{"formula": "O vacancy near the SiO2/4H-SiC(11-20) interface", "case": "0.0 Å into the amorphous SiO2 from interface 1, total charge 0, reaction: Si-Si + H2 → Si-H + H-Si", "xc": "DFT-r2SCAN", "remark": "one path at one site in one model; may include a change elsewhere in the stack; the reactants have a lower arrangement; not checked against measurements", "EIS relative to neutral site + H2(g) [eV]": 0.39}
{"formula": "amorphous oxide of Ga and Zn in the atomic ratio 1:5", "case": "Zn atom (bonded to 4 O; 3.45 Å from the defect) at interstitial H (charge +1; as a hydroxyl; nearest metals Zn at 2.4 Å, Zn at 2.6 Å, Zn at 2.6 Å, Zn at 2.6 Å and Zn at 2.7 Å)", "xc": "LAK on r²SCAN geometries", "remark": "such values missed their lab check; a learned potential made the glass", "⁶⁷Zn NQCC (C_Q) [MHz]": 36.2}